Calculated properties

the reaction RuCp(CO)* → Ru(Cp)* + CO* on Ru(10-11) by optB88-vdW//rev-vdW-DF2 (remark: this method puts whole depositions too far uphill) -> Δ_rE for separately adsorbed species -0.05 eV
the reaction CH2C(O)CHC(CH2)O* → CH2C(O)CHC(CH)O* + H* on Rh(111) precovered with 6.0 CO per nm², 1.01 nm² cell by RPBE//rev-vdW-DF2 (remark: not checked against measurements) -> Δ_rE for separately adsorbed species 0.23 eV
clean TiN(100) surface, reaction [C4H9S]* + MoF6 → F* + [C4H9S]MoF5* at a full inhibitor layer of butanethiol (bound by BuSH → C4H9S* + ½ H2; 5.6 per nm²), cell footprint 1.78 nm² by rev-vdW-DF2//r2SCAN+rVV10 (remark: not checked against measurements; other bonds change too; the reference layer relaxed to a lower form) -> reaction energy from the separated reactants to the separated products 0.66 eV
*NH3 + *O → *NH2 + *OH on Ir(111) by r2SCAN+rVV10//rev-vdW-DF2 (remark: not checked against measurements) -> Δ_rE for separately adsorbed species 0.54 eV
H2O* → OH* + H* on Mo(321) by r2SCAN+rVV10//rev-vdW-DF2 (remark: not checked against measurements) -> Δ_rE for separately adsorbed species -1.91 eV
surface reaction Ni(TMEDA)Cl2(ads) + Al(C2H5)2(ads) → Ni(TMEDA)Cl(ads) + Al(C2H5)2Cl(ads) on NiAl(110) with Al/Ni termination, tmeda: tetramethylethylenediamine by RPBE//rev-vdW-DF2 (remark: this method puts whole depositions too far uphill) -> Δ_rE for separately adsorbed species -0.80 eV
CH2NH(ads) → CH2(ads) + NH(ads) on NbSi2(10-12) with Si termination by RPBE//rev-vdW-DF2 (remark: not checked against measurements; the surface itself rearranges) -> Δ_rE for separately adsorbed species -0.92 eV
CH3CH2C(O)CCHCHCH* → CH3CH2C(O)CCHCHC* + H* on Co(0001) by rev-vdW-DF2 (remark: not checked against measurements) -> Δ_rE for separately adsorbed species -0.10 eV
amorphous SiO2 with 4.1 OH/nm², reaction [C4H10O3P]* + Ru(chd)(CO)3 → [C4H10O3P]Ru(chd)(CO)2* + CO (Ru(chd)(CO)3 = tricarbonyl(1,3-cyclohexadiene)ruthenium) at a full inhibitor layer of butylphosphonic acid (bound by BuPO3H2 + OH* → PC4H10O3* + H2O; 3.4 per nm²), less one molecule per cell,, cell footprint 1.45 nm² by r2SCAN+rVV10 (remark: not checked against measurements; one patch of a glass that a learned potential made; the slab has a lower form) -> energy of the adsorbed products relative to the separated reactants 0.61 eV, reaction energy from the separated reactants to the separated products 0.81 eV
conversion of adsorbed RhCl(CO)2 and adsorbed hydrogen into adsorbed Rh(CO)2 and adsorbed HCl on Al/Rh-terminated RhAl(110) by optB88-vdW//rev-vdW-DF2 (remark: this method puts whole depositions too far uphill) -> Δ_rE for separately adsorbed species 0.72 eV
glassy Y2Si2O7, reaction Y-O + H2O → Y-OH + H-O of one molecule with one Y-O bond, at one 2.26 Å bond picked for a low product, with the attacked Y bonded to 8 O, and the leaving O to 1 Si and 2 Y at angles of 98° and 141° to the bond by r2SCAN on r2SCAN+rVV10 geometries (remark: the same calculation in r2SCAN+rVV10 missed its lab check on reaction energies; a learned potential made the glass; other bonds change too; the search is unsure in glasses with a metal; the attacked bond doesn't fully break) -> ΔE_rxn (vs. free molecule + empty glass, negative = favourable) -1.49 eV
SiBrCl3_ads → SiBrCl2_ads + Cl_ads on silicon-terminated Mo3Si(110) by RPBE//rev-vdW-DF2 (remark: not checked against measurements; an adsorbed state has a lower form, perhaps behind a barrier) -> Δ_rE for separately adsorbed species -0.97 eV
HBr(ads) + O(ads) → OH(ads) + Br(ads) on Si-terminated Mo5Si3(110) by RPBE//rev-vdW-DF2 (remark: not checked against measurements) -> Δ_rE for separately adsorbed species -1.23 eV
amorphous carbon-doped silicon oxide (SiCOH) with a methyl/Si molar ratio of unity (represented by Si22C22O33H66), reaction Si-CH3 + H2 → Si-H + CH4 of one molecule with one Si-CH3 bond, site selected as typical, Si–C distance 1.84 Å, first shell of 3 O and 1 C for the attacked Si, 3 H and 1 Si for the leaving C, Si–C–neighbor angles 110°, 111°, 113° by r2SCAN+rVV10 (remark: this method missed its lab check on reaction energies; the glass is a bond-switching model) -> reaction energy ΔE (from the isolated molecule and bare glass, byproduct released as gas, negative if favorable) 0.00 eV
bare tungsten(110), reaction TaCl5 → TaCl4* + Cl* at a full inhibitor layer of butanethiol (bound by BuSH → C4H9* + S* + ½ H2; 2.7 per nm²), less one molecule per cell,, cell footprint 1.48 nm² by r2SCAN+rVV10 (remark: not checked against measurements; the inhibitors move aside, over an unknown barrier) -> energy of the adsorbed products relative to the separated reactants -3.16 eV
dissociation of adsorbed AlH3Cl into adsorbed AlH3 and an adsorbed Cl atom on Al-terminated γ-TiAl(110) by r2SCAN+rVV10//rev-vdW-DF2 (remark: this method puts whole depositions too far uphill; a bond is so stretched that an adsorbate may be little more than its pieces; the slab's lower magnetic state isn't used) -> Δ_rE for separately adsorbed species 0.70 eV
reaction Ni(iPr-dad)* → Ni* + iPr-dad* on Ni/Si-terminated NiSi(111), iPr-dad: 1,4-diisopropyl-1,4-diazabutadiene by RPBE//rev-vdW-DF2 (remark: this method puts whole depositions too far uphill; the surface itself rearranges) -> Δ_rE for separately adsorbed species -0.43 eV
surface dissociation step CH2CCH* + * → CHCCH* + H* on Co/Si-terminated CoSi2(110) by r2SCAN+rVV10//rev-vdW-DF2 (remark: not checked against measurements) -> Δ_rE for separately adsorbed species 0.52 eV
the reaction Si3H8* → SiH3SiHSiH3* + H* on Si/Ti-terminated C54-TiSi2(131) (axes a < b < c) by optB88-vdW//rev-vdW-DF2 (remark: not checked against measurements) -> Δ_rE for separately adsorbed species -0.65 eV
glassy GeSe2, reaction Se-Se + HF → Se-F + H-Se of one molecule with one Se-Se bond, at one 2.41 Å bond picked for a low transition state and for a low product, with the attacked Se bonded to 1 Ge and 1 Se, and the leaving Se to 1 Ge and 1 Se at an angle of 86° to the bond by r2SCAN+rVV10 (remark: this method missed its lab check on reaction energies; a learned potential made the glass) -> ΔE_rxn (vs. free molecule + empty glass, negative = favourable) 0.74 eV
loss of the N(CH3)2 ligand from Al(N(CH3)2)Br2* to form AlBr2* and N(CH3)2* on the Al-terminated (110) surface of Al3Ta by r2SCAN+rVV10//rev-vdW-DF2 (remark: this method puts whole depositions too far uphill) -> Δ_rE for separately adsorbed species 0.68 eV
fluorinated wz-ZnO(10-10), 11.9 F nm⁻², ligand transfer F* + SiHCl(CH3)2 → H* + SiFCl(CH3)2, which hands H to a top Zn atom (originally bonded to 4 F and 1 O), simulation cell with a 1.34 nm² cross-section parallel to the surface by ωB97M-V//r2SCAN+rVV10 (remark: not checked against measurements; other bonds change too; the surface is metastable, as it has a lower form) -> reaction energy from the separated reactants to the separated products -0.05 eV, final-state energy before desorption, relative to the separated reactants -0.87 eV, desorption energy of the gaseous reaction product 0.83 eV
bond scission in SiCl3F* yielding SiCl3* + F* on hexagonal MoSi2(10-11) terminated by Si atoms by RPBE//rev-vdW-DF2 (remark: not checked against measurements) -> Δ_rE for separately adsorbed species 0.03 eV
Si(100)-(2×1), with one H on each dimer atom, reaction Si-H* + PH2(tBu) → Si-PH(tBu)* + H2 (PH2(tBu) = (tert-butyl)phosphine), 1.18 nm² cell by HSE06-D3(BJ)//r2SCAN+rVV10 (remark: not checked against measurements; the gaseous product is hardly bound there) -> energy of the adsorbed products relative to the separated reactants -0.22 eV
amorphous TiO2 with 4.1 OH/nm², reaction O-H* + MoO2(acac)2 → O-MoO2(acac)* + Hacac (MoO2(acac)2 = bis(acetylacetonato)dioxomolybdenum), cell footprint 1.46 nm² by ωB97M-V//r2SCAN+rVV10 (remark: not checked against measurements; one patch of a glass that a learned potential made) -> energy of the adsorbed products relative to the separated reactants -1.55 eV, reaction energy from the separated reactants to the separated products -0.60 eV, reaction energy from the separated reactants to the separated products, with the surface annealed -1.17 eV, reaction energy for desorption of the gaseous product 0.95 eV
surface dissociation step SiH2Cl2* + * → SiH2Cl* + Cl* on Si/Ti-terminated Ti5Si3(0001) by rev-vdW-DF2 (remark: not checked against measurements; the program warned about an electronic state) -> Δ_rE for separately adsorbed species -1.69 eV
elementary step CH3CC* → CH2CC* + H* on the Si-terminated (011) surface of MnP-type RhSi (axes b < a < c) by rev-vdW-DF2 (remark: not checked against measurements) -> Δ_rE for separately adsorbed species 0.76 eV
bare Cu(111), reaction IMe → C5H7N2* + H* (by C-H scission; IMe = 1,3-dimethylimidazol-2-ylidene), 0.88 nm² cell by rev-vdW-DF2//r2SCAN+rVV10 (remark: not checked against measurements) -> energy of the adsorbed products relative to the separated reactants -1.08 eV
amorphous SiBCN with 8 at.% H (Si28B24N54C8H10 model), reaction Si-C + HBr → Si-Br + H-C of one molecule with one Si-C bond, one site picked for a low-lying TS, d(Si–C) = 1.93 Å, attacked Si bound to 3 N + 1 C, leaving C to 2 B + 2 Si, ∠Si–C–X = 95°, 112°, 129° by r2SCAN on r2SCAN+rVV10 geometries (remark: the same calculation in r2SCAN+rVV10 missed its lab check on reaction energies; the glass is a bond-switching model; this glass's gap and easiest reactions may be those of defects) -> ΔE_rxn (vs. free molecule + empty glass, negative = favourable) -0.06 eV
amorphous SiN:H network in which H makes up 20% of the atoms (Si44N62H26 cell), reaction Si-H + H2 → Si-H + H2 of one molecule with one Si-H bond, min. found across such bonds by rev-vdW-DF2 on r2SCAN+rVV10 geometries (remark: the same calculation in r2SCAN+rVV10 missed its lab check on reaction energies; the glass is a bond-switching model; an exchange, so it measures only a rearrangement of the glass) -> reaction energy ΔE (from the isolated molecule and bare glass, byproduct released as gas, negative if favorable) 0.00 eV
bare platinum(111), reaction Hf(NMe2)4 → Hf(NMe2)3* + NMe2* (Hf(NMe2)4 = tetrakis(dimethylamido)hafnium), cell footprint 1.07 nm² by optB88-vdW//r2SCAN+rVV10 (remark: not checked against measurements; its electronic state is in doubt) -> reaction energy before product desorption, relative to the separated reactants, with the surface annealed -3.11 eV
Cu native-oxide surrogate, Cu2O(100) with 5.6 bridging OH per square nanometer, reaction O-H* + Zr(NMe2)4 → O-Zr(NMe2)3* + HNMe2 (Zr(NMe2)4 = tetrakis(dimethylamido)zirconium), cell footprint 1.43 nm² by rev-vdW-DF2//r2SCAN+rVV10 (remark: not checked against measurements) -> energy of the adsorbed products relative to the separated reactants -1.96 eV, reaction energy from the separated reactants to the separated products -1.52 eV, reaction energy for desorption of the gaseous product 0.43 eV